{"formula": "Mg7In", "sg": "Fm-3m", "case": "Sn substituting for In, 1 in 8", "xc": "optB88-vdW", "remark": "doubtful: it includes the strain energy of another functional's geometry", "energy of substitution [eV]": 0.1}
{"formula": "copper germanium sulfide", "sg": "Imm2", "case": "N-for-S substitution (next to 3 Cu and 1 Ge), 1 in 15", "xc": "PBEsol", "energy of substitution [eV]": 1.7}